Simulation summary

formula	symmetry	functional	Ag2ZnSiSe4–Ag2ZnSiS4 mixing energy (I-4 endmembers as reference) [meV/atom]
Ag2ZnSiSe3S	P1	HSE06	3.512